When C7H4OBr2 in No. 11 is calculated with HSE06, the theoretical smallest direct band-gap energy E_g,dir is 2.94 eV and the theoretical energy gap including spin-orbit interaction is 2.52 eV.